Simulation summary

| Formula | System | Theory | Remark | Overall reaction energy per atom removed [eV] |
|---|---|---|---|---|
| fluorine-passivated α-Al2O3(0001) with 15.3 fluorine atoms per nm² | reaction Al* + 3 F* + 3 H(Me2amd)(g) → Al vacancy + Al(Me2amd)3(g) + 3 HF(g) (Me2amd = N,N'-dimethylacetamidinate) at a top Al atom (originally bonded to 3 O and 3 F), cell area 1.37 nm² | r2SCAN+rVV10 | this method missed its lab check on which materials etch | 5.79 |